DFT results

r2SCAN+SOC gives Br_O in pyrite-type IrO₂ (12.5% Br-doped) a density of states within about 0.4 eV of the Fermi level of 0.594 states/eV per atom.
HSE03 gives Zr_Hf in Hf₂TaNbGe₂ [Immm, #71] (substituted fraction x = 1/10) a density of states within about 0.4 eV of the Fermi level of 0.389 states/eV per atom.
r2SCAN gives Cr_Sn⁰ in Fe₂CrCSn [P4/mmm, #123] (supercell size: 30 atoms) (remark: doubtful) a density of states within about 0.4 eV of the Fermi level of 0.672 states/eV per atom, a spin polarisation near the Fermi level of -24.89 %, a net spin moment of the cell of 36.42 μB and a largest spin moment on one atom of 3.663 μB.
r2SCAN+rVV10 predicts that Au_Pd in CaPdPtGe₂ [I4̄m2, #119] (substituted fraction x = 1/5) has a density of states within about 0.4 eV of the Fermi level of 0.450 states/eV per atom.
LDA gives CaRuBi₂O₈ [P2/m, #10] a density of states within about 0.4 eV of the Fermi level of 0.442 states/eV per atom.
HSE06 gives TaVGe [Pnma] a density of states within about 0.4 eV of the Fermi level of 0.303 states/eV per atom.
r2SCAN predicts that Ag_Pd (next to 3 Ni and 9 Pd) in Pd₅Ni [R32, #155] (substituted fraction x = 1/20) has a density of states within about 0.4 eV of the Fermi level of 1.152 states/eV per atom, a spin polarisation near the Fermi level of -40.00 %, a net spin moment of the cell of 9.745 μB and a largest spin moment on one atom of 1.258 μB.
PBEsol predicts that SnPtTe₄ [P2/m, #10] has a density of states within about 0.4 eV of the Fermi level of 0.403 states/eV per atom and an energy of mixing from PtTe2 and SnTe2 in the P-3m1 structure of -0.788 meV/atom.
r2SCAN predicts that W substituting for Zr (8-fold site) in Zr5MnSb3 [P63/mcm] (1 in 20) has a density of states within about 0.4 eV of the Fermi level of 0.663 states/eV per atom, a spin polarisation near the Fermi level of -9.76 %, a net spin moment of the cell of 10.38 μB and a largest spin moment on one atom of 3.349 μB.
PBEsol gives V_Ti⁰ (site 3 of 3) in Ti₆RuAlC₄ [P6̄m2, #187] (supercell size: 48 atoms) a density of states within about 0.4 eV of the Fermi level of 0.423 states/eV per atom.
r2SCAN predicts that Hᵢ⁰ in Au₃In₂Sb [C2/m, #12] (supercell size: 36 atoms) (remark: doubtful) has a density of states within about 0.4 eV of the Fermi level of 0.355 states/eV per atom.
r2SCAN gives Sc_Nb in 2H-NbS₂ [P6₃/mmc, #194] (12.5% Sc-doped) (remark: doubtful: the cells may differ in a second way, such as a distortion that only some of them made, so their differences needn't come from the stated change) a density of states within about 0.4 eV of the Fermi level of 0.512 states/eV per atom.
WC predicts that VCu₂ [Immm, #71] has a density of states within about 0.4 eV of the Fermi level of 0.855 states/eV per atom.
r2SCAN predicts that MnPd2Au3Ni6 [Pmm2] has a density of states within about 0.4 eV of the Fermi level of 0.906 states/eV per atom, a spin polarisation near the Fermi level of -63.13 % and a largest spin moment on one atom of 3.737 μB.
PBEsol gives Ti_Zr in Zr₂Co [I4/mcm, #140] (substituted fraction x = 1/16) a density of states within about 0.4 eV of the Fermi level of 1.191 states/eV per atom.
r2SCAN+SOC predicts that La₃Zn₂Sn₂ [Immm, #71] has a density of states within about 0.4 eV of the Fermi level of 0.763 states/eV per atom.
PBEsol gives V_Sc⁰ in ScRh₄Ga₃ [R3̄m, #166] (supercell size: 32 atoms) a density of states within about 0.4 eV of the Fermi level of 0.227 states/eV per atom.
HSE06 predicts that MgRh₆SiAs₃ [P6̄m2, #187] has a density of states within about 0.4 eV of the Fermi level of 0.318 states/eV per atom, a shear modulus (Hill average) of 74.81 GPa, a Young's modulus (Hill average) of 200.6 GPa, an elastic constant C11 of 333.8 GPa, an elastic constant C12 of 150.4 GPa and an elastic constant C13 of 162.9 GPa.
HSE06 gives Sn_Nb in L12 NbRh₃ (25% Sn-doped) a density of states within about 0.4 eV of the Fermi level of 0.429 states/eV per atom.
PBEsol gives Ta₇MoSi₄ [Immm, #71] (two dopants in close proximity) a density of states within about 0.4 eV of the Fermi level of 0.638 states/eV per atom and an interaction energy of the pair (negative for attraction) of 0.116 eV.
PBEsol gives Sr2LaCoMnO7 [I4mm] a density of states within about 0.4 eV of the Fermi level of 0.321 states/eV per atom, a spin polarisation near the Fermi level of -35.24 % and a largest spin moment on one atom of 2.548 μB.
LDA predicts that Ag_Nb in cubic Laves phase NbCr₂ (substituted fraction x = 1/8) has a density of states within about 0.4 eV of the Fermi level of 0.978 states/eV per atom.
PBEsol gives Cr_V in VZn₇ [Fm3̄m, #225] (substituted fraction x = 1/4) (remark: doubtful) a density of states within about 0.4 eV of the Fermi level of 0.379 states/eV per atom, a spin polarisation near the Fermi level of 0.12 %, a net spin moment of the cell of 0.872 μB and a largest spin moment on one atom of 2.025 μB.
HSE06 gives Ba substituting for Ca in CaCu3S3 [R-3] (1 in 8) a density of states within about 0.4 eV of the Fermi level of 0.466 states/eV per atom.